Calculated properties

ωB97M-V/SMD//B3LYP-D4 gives the second transition state for Zr–O bond breaking in ZrO2 wet etching by aqueous F⁻ (cluster model Zr(OH)2F-OZr(OH)3) (3 further explicit waters, etchant at 1 mol/L, a path on which the metal first binds the new group; at this point: Zr-O breaks) a Zr(central)–O(leaving) Wiberg index of 0.05, an intrinsic atomic orbital partial charge on the central zirconium atom of 1.84 e and an IAO atomic charge on the departing O atom of -0.90 e.

ωB97M-V/SMD//B3LYP-D4 predicts that the second intermediate in the aqueous cleavage of the Zr-O bond of Zr(OH)3-OSi(OH)3 (a cluster model of a silicate of Zr) by HCl (3 further explicit waters, etchant at 1 mol/L, its parts already together, a path on which the metal first binds the new group; at this point: with the bond whole and a new group other than water on the metal) has a Zr(central)–O(leaving) Wiberg index of 0.27, an intrinsic atomic orbital partial charge on the central zirconium atom of 1.64 e, an IAO atomic charge on the departing O atom of -0.86 e and a Wiberg index of the Zr–Cl bond just formed of 0.60.

ωB97M-V/SMD//B3LYP-D4 predicts that the first saddle point along the Zr–O bond-breaking path for Zr(OH)3-OZr(OH)3 (ZrO2 cluster model) + Cl⁻ in water (3 further explicit waters, etchant at 1 mol/L, a path on which the metal first binds the new group; at this point: Zr-Cl forms) has a Zr(central)–O(leaving) Wiberg index of 0.40, an intrinsic atomic orbital partial charge on the central zirconium atom of 1.76 e, an IAO atomic charge on the departing O atom of -0.85 e and a Wiberg bond index (WBI) for the incipient Zr–Cl bond of 0.11.

ωB97M-V/SMD//B3LYP-D4 predicts that the second transition state in the aqueous cleavage of the Zr-O bond of Zr(OH)3-OZr(OH)3 (a cluster model of ZrO2) by HF2⁻ (3 further explicit waters, etchant at 1 mol/L, a path on which the metal first binds the new group; at this point: Zr-F forms) has a Zr(central)–O(leaving) Wiberg index of 0.86, an intrinsic atomic orbital partial charge on the central zirconium atom of 1.78 e, an IAO atomic charge on the departing O atom of -0.84 e and a Wiberg bond index (WBI) for the incipient Zr–F bond of 0.08.

ωB97M-V/SMD//B3LYP-D4 predicts that the 1st intermediate of Zr-O cleavage by aq. HF2⁻ (Zr(OH)2F-OZr(OH)3, cluster model for ZrO2) (3 further explicit waters, etchant at 1 mol/L, a path on which the metal first binds the new group; at this point: with the bond whole and a new group other than water on the metal) has a Zr(central)–O(leaving) Wiberg index of 0.47, an intrinsic atomic orbital partial charge on the central zirconium atom of 1.81 e and an IAO atomic charge on the departing O atom of -0.83 e.

ωB97M-V/SMD//B3LYP-D4 predicts that the third saddle point along the reaction coordinate for Zr–O cleavage by H2PO4⁻ in water (ZrO2 modeled as a Zr(OH)3-OZr(OH)3 cluster) (3 further explicit waters, etchant at 1 mol/L, a path on which the metal first binds the new group; at this point: Zr-O forms) has a Zr(central)–O(leaving) Wiberg index of 0.46, an intrinsic atomic orbital partial charge on the central zirconium atom of 1.78 e, an IAO atomic charge on the departing O atom of -0.82 e and a Wiberg bond index (WBI) for the incipient Zr–O bond of 0.06.

ωB97M-V/SMD//B3LYP-D4 predicts that the first transition state in the aqueous cleavage of the Zr-O bond of Zr(OH)3-OZr(OH)3 (a cluster model of ZrO2) by HF (3 further explicit waters, etchant at 1 mol/L, a path on which the metal first binds the new group; at this point: Zr-F forms) has a Zr(central)–O(leaving) Wiberg index of 0.52, an intrinsic atomic orbital partial charge on the central zirconium atom of 1.79 e, an IAO atomic charge on the departing O atom of -0.81 e and a Wiberg bond index (WBI) for the incipient Zr–F bond of 0.08.

ωB97M-V/SMD//B3LYP-D4 predicts that the transition state in the aqueous cleavage of the Zr-O bond of Zr(OH)3-OSi(OH)3 (a cluster model of a silicate of Zr) by OH⁻ (3 further explicit waters, etchant at 1 mol/L, hydrolysis; at this point: Zr-O breaks) has a Zr(central)–O(leaving) Wiberg index of 0.04, an intrinsic atomic orbital partial charge on the central zirconium atom of 1.76 e and an IAO atomic charge on the departing O atom of -0.92 e.

ωB97M-V/SMD//B3LYP-D4 predicts that the second TS in the aqueous Zr-O bond-breaking reaction between NH3 and the Zr(OH)3-OZr(OH)3 cluster model of ZrO2 (3 further explicit waters, etchant at 1 mol/L, a path on which the metal first binds the new group; at this point: Zr-O breaks) has a Zr(central)–O(leaving) Wiberg index of 0.06, an intrinsic atomic orbital partial charge on the central zirconium atom of 1.78 e and an IAO atomic charge on the departing O atom of -0.87 e.

ωB97M-V/SMD//B3LYP-D4 predicts that the third transition state in the aqueous cleavage of the Zr-O bond of ZrF3-OZr(OH)3 (a cluster model of ZrO2) by HF with H3O⁺ (3 further explicit waters, etchant at 1 mol/L, its parts already together, a path on which the metal first binds the new group; at this point: Zr-O breaks) has a Zr(central)–O(leaving) Wiberg index of 0.06, an intrinsic atomic orbital partial charge on the central zirconium atom of 1.95 e and an IAO atomic charge on the departing O atom of -0.69 e.